crystal	symmetry	case	functional	remark	result
Fe0.746Pt0.254	Fm-3m, cubic	disordered solid solution	r²SCAN	The cell didn't keep the structure that is given, since it was strained by 25%, so its values are those of a distorted form	enthalpy of mixing -233.4 meV/atom; symmetric Margules parameter W -1.232 eV per shared site; net spin moment m_s 2.27 μ_B/atom; crystallographic density D_x 11.67 g/cc; volume in excess of the Vegard's law prediction 7.9 %
Sc0.5Np0.5N	Fm-3m, cubic	disordered solid solution	r²SCAN	-	enthalpy of mixing 67.0 meV/atom; symmetric Margules parameter W 0.536 eV per shared site; net spin moment m_s 0.85 μ_B/atom; crystallographic density D_x 9.67 g/cc; volume in excess of the Vegard's law prediction 0.6 %
Ge0.938Pb0.062Se	Pnma, orthorhombic	disordered solid solution	r²SCAN+rVV10	-	enthalpy of mixing 5.0 meV/atom; symmetric Margules parameter W 0.171 eV per shared site; crystallographic density D_x 5.52 g/cc; volume in excess of the Vegard's law prediction 0.5 %
Co0.5Mg0.5CrO4	Cmcm	random alloy	r²SCAN+U	-	enthalpy of mixing 0.1 meV/atom; symmetric Margules parameter W 0.003 eV per shared site; net spin moment m_s 0.00 μ_B/atom; crystallographic density D_x 3.65 g/cc; volume in excess of the Vegard's law prediction -0.1 %
ZnCr0.5Fe1.5O4	Fd-3m, cubic	disordered solid solution	r²SCAN+U	-	enthalpy of mixing 2.4 meV/atom; symmetric Margules parameter W 0.045 eV per shared site; net spin moment m_s 0.00 μ_B/atom; crystallographic density D_x 5.32 g/cc; volume in excess of the Vegard's law prediction 0.0 %
Hg0.486Mg0.514Te	F-43m	random alloy	r²SCAN+rVV10	-	enthalpy of mixing 11.7 meV/atom; symmetric Margules parameter W 0.094 eV per shared site; crystallographic density D_x 5.80 g/cc; volume in excess of the Vegard's law prediction -0.1 %
Fe0.75Co0.25Si	P2_13, cubic	disordered solid solution	r²SCAN	-	enthalpy of mixing 0.8 meV/atom; symmetric Margules parameter W 0.008 eV per shared site; crystallographic density D_x 6.49 g/cc; volume in excess of the Vegard's law prediction -0.2 %
In0.75Sc0.25N	P6_3mc, hexagonal	disordered solid solution	r²SCAN	-	enthalpy of mixing 48.9 meV/atom; symmetric Margules parameter W 0.521 eV per shared site; crystallographic density D_x 6.05 g/cc; volume in excess of the Vegard's law prediction 1.2 %